[PBEsol] TaNb3Mo4 (space group Pmm2): Debye temperature from elastic wave velocities = 250.3 K